## baddeleyite (zirconium dioxide), oxygen divacancy, charge +1, spin 1/2, on the O site with 4 Zr at a mean 2.21 Å and the O site with 3 Zr at a mean 2.09 Å, about C1 symmetry, nucleus: Zr with 7 O at 2.05 to 2.28 Å, 6.3 Å from the atom with the most spin
HSE06 hybrid DFT results
net spin on the atom (in its Voronoi cell): 0.003 electrons
net s spin on the atom (in its PAW sphere): 0.001 electrons
net d spin on the atom (in its PAW sphere): 0.002 electrons

## a 4-layer stack of MoS2 in AbA CaC AbA BcB stacking, sites lettered from the bottom, anions in capitals
DFT-LDA results
remark: not checked against measurements
mean electrostatic potential at layer 2's atoms minus layer 1's (from the bottom): 94.8 mV
mean electrostatic potential at layer 3's atoms minus layer 2's (from the bottom): -81.3 mV
mean electrostatic potential at layer 4's atoms minus layer 3's (from the bottom): -96.3 mV

## InGaZnO₄ (amorphous, low density, 5.24 g/cm³), O atom (bonded to 1 In, 1 Ga and 1 Zn at 1.80 to 2.09 Å), defect-free, quenched sample 6
r²SCAN with semicore states results
remark: such values missed their lab check; a learned potential made the glass; the sign means little, as η is near 1
quadrupole coupling C_Q of ¹⁷O: 4.62 MHz

## B₂H₆ adsorption complex on an amorphous SiO₂ surface carrying Si-CH₃ groups (4.1 groups/nm²), coverage 0.69 per nm², intact
r²SCAN+rVV10 results
remark: one small patch, and a learned potential made the glass
shortest nonbonded distance from adsorbate H to surface O: 2.73 Å
largest change in B-H bond length on adsorption: 0.007 Å

## orthorhombic Sn₄Cu₄Y₃ (#71), r2SCAN structure, axes a < b < c
r2SCAN meta-GGA results
ballistic conductance per area (across the (111) plane): 0.258 ×10¹⁵ S/m²

## fragmentation pathway [MgCl(NCO)]⁺ → Mg(NCO) + [Cl]⁺ (gas phase)
ωB97M-V//ωB97X-D3(BJ) results
remark: not checked against measurements
dissociation energy at 0 K: 7.29 eV

## elementary step HCOOH* → CHOH* + O* on O-covered Mo(110) with 6.2 preadsorbed O atoms per nm², 1.12 nm² cell
optB88-vdW//rev-vdW-DF2 results
remark: the same calculation in rev-vdW-DF2 missed its lab check on clean surfaces' barriers; the barrier may be too high, as the path starts above the reactants' lowest state; any barrier to entering the layer is left out
energy of the transition state relative to the gas-phase reactant: -0.84 eV

## interstitial H in amorphous In-Zn oxide (In:Zn = 2:1), 168-atom sample no. 2
HISS results
remark: a learned potential made the glass; the activation energy is too high, to judge by measurements
long-range migration barrier from the deepest site (charge +1): 1.49 eV

## wurtzite gallium nitride (#186), complex of H in an interstitial position and S substituting for N, charge 0, Cs symmetry, local vibrational mode: the 2nd highest of 3
PBEsol at r²SCAN's lattice results
harmonic wavenumber: 1307 cm-1

## oxidative attack of aqueous H₂O₂ on the Si–Ge bond of the Si(OSiH₃)₂(GeH₃)-GeH₃ cluster used to model SiGe below its native oxide, 3 further explicit waters, etchant at 1 mol/L, multistep oxidation
ωB97M-V/SMD//B3LYP-D4 results
remark: this method missed its lab check
electronic energy of the reactant complex relative to the separated reactants: -31.1 kJ/mol
electronic energy of the first transition state relative to the separated reactants (Si-O forms and H transfer): 7.7 kJ/mol
electronic energy of the intermediate relative to the separated reactants (adduct): 4.9 kJ/mol
electronic energy of the second transition state relative to the separated reactants (Ge-O forms, Si-Ge breaks, O-O breaks and 2 H transfers): 32.7 kJ/mol
electronic energy of the product complex relative to the separated reactants: -513.9 kJ/mol

## amorphous HfO2 with 6.7 OH per nm², after replacing 3.3 OH per nm² by Cl, removal of one surface atom as HfCl4(g), 1.20 nm² cell
HSE06//r²SCAN+rVV10 results
remark: not checked against measurements; a rebuilt layer, which a real surface needn't reach; an upper bound; one patch of a glass that a learned potential made
removal energy (at the easiest site found, with any ligands taken from the surface): 6.39 eV

## the aqueous conversion of [NbO(O2)(OH)3(H2O)]²⁻ (distorted pentagonal bipyramidal, singlet, ligand bound by 2 O) to [NbO(O2)(OH)3]²⁻ (pentagonal pyramidal, singlet, ligand bound by 2 O), balanced by liquid water; ligand, in any protonation state: peroxide
PBE0-D3(BJ)/SMD//B3LYP-D4 with no outer waters results
remark: not checked against measurements
standard Gibbs energy change at 25 °C: -10.9 kJ/mol

## hexagonal carbon (#194), graphitic structure, in tension along [10-10], other stresses relaxed
r²SCAN+rVV10 results
transverse strain (along [-12-10], at 1% tensile strain): -0.2 %
transverse strain (along [-12-10], at 2.5% tensile strain): -0.4 %
transverse strain (along [-12-10], at 5% tensile strain): -0.7 %
transverse strain (along [-12-10], at 7.5% tensile strain): -1.0 %
transverse strain (along [-12-10], at 10% tensile strain): -1.1 %
transverse strain (along [-12-10], at 12.5% tensile strain): -1.3 %

## Ti-doped monoclinic ZrO₂ (P21/c) with 6.25% of cation sites substituted, clamped to the polar phase's (001) plane at -3% biaxial strain, in its own lowest orientation, one quasi-random Zr30Ti2O64 cell
r²SCAN+rVV10 results
monoclinic angle: 97.4 degrees
volume per cation site: 33.34 Å³
mean in-plane stress (positive if tensile): -13.5 GPa

## gas-phase ion-pair formation e⁻ + Zn(OMe)2 → Zn(OMe)⁻ + OCH3⁺ (rearranged) + e⁻
ωB97M-V//ωB97X-D3(BJ) results
remark: not checked against measurements
thermochemical threshold energy at 0 K: 8.96 eV

## SiCl₄ bound to hydroxylated bixbyite-phase In₂O₃(111), areal density of bridging OH 3.4/nm², coverage 0.56 per nm², reacted: split into SiCl3 (on O) and Cl (on In), 1 Si-Cl bond opened
ωB97M-V//r²SCAN+rVV10 results
remark: not checked against measurements; other products may be lower
reactive adsorption energy from the gas (negative if exothermic): -2.98 eV